Calculated properties

[r2SCAN+rVV10] bare CoSi2(111), ending in a Si-Co-Si trilayer, surface Si atom (bonded to 3 Co and 2 Si, and to Sn of the adsorbate; 0.1 Å below the adsorbate-free surface's top heavy atom) beside reacted Sn(NMe2)4 (split into C6H18N3Sn (on Co and Si) and C2H6N (on Si)), coverage 0.91 per nm² (remark: other products may be lower): shortest bond length Si-Co = 2.19 Å, longest bond length Si-Co = 2.34 Å, shortest bond length Si-Si = 2.51 Å, longest bond length Si-Si = 2.55 Å, bond length Si-Sn (to the adsorbate) = 2.70 Å